When Si_Ga-H complex near the a-SiO2/a-InGaZnO4 interface (depth in a-InGaZnO4 = 2.5 Å, relative to interface 1) is calculated with HSE06 (remark: one site in one model; shallow levels aren't counted), the stable charge state q for any E_F in the a-InGaZnO4 gap is 2 e.